First-principles data

HISS + transition-state theory with a kT/h prefactor gives a Si dangling bond (backed by three C) near the interface of nitrided SiO2 on the polar faces of 4H-SiC (0.7 Å into the 4H-SiC from interface 1, the Si face, (0001), of 4H-SiC against nitrided SiO2, total charge 0, reaction: Si-H → H in one of that atom's back bonds) (remark: one path at one site in one model; the same calculation in HSE06 missed its lab check) a log10 of the zero-point-corrected forward rate per second (at 125 °C) of -31.8 and a log10 of the zero-point-corrected forward rate per second (at 400 °C) of -13.3.
r²SCAN+rVV10 + transition-state theory with a kT/h prefactor gives a Si dangling bond (backed by two Si and one Ge, a model of the Pb1 centre) near the interface of SiO2 on Si0.5Ge0.5(001) strained to Si (1.0 Å into the Si0.5Ge0.5 from interface 1, total charge 0, reaction: Si• + HCl → Si-Cl + H) (remark: one path at one site in one model; a route with other bond changes is lower; not checked against measurements) a log10 of the zero-point-corrected forward rate per second (at 125 °C) of -5.0, a log10 of the zero-point-corrected forward rate per second (at 400 °C) of 2.6, a log10 of the zero-point-corrected reverse rate per second (at 125 °C) of 9.1 and a log10 of the zero-point-corrected reverse rate per second (at 400 °C) of 10.9.
LC-ωPBE + transition-state theory with a kT/h prefactor gives a Si dangling bond (backed by three Si, a model of the Pb1 centre) near the interface of SiO2 on Si(001), model 2 (1.1 Å into the Si from interface 2, total charge 0, reaction: Si• + HF → Si-F + H) (remark: one path at one site in one model; the released atom ends up bonded, not free; an end point may not be fully relaxed; not checked against measurements) a log10 of the zero-point-corrected forward rate per second (at 125 °C) of -4.1 and a log10 of the zero-point-corrected forward rate per second (at 400 °C) of 3.1.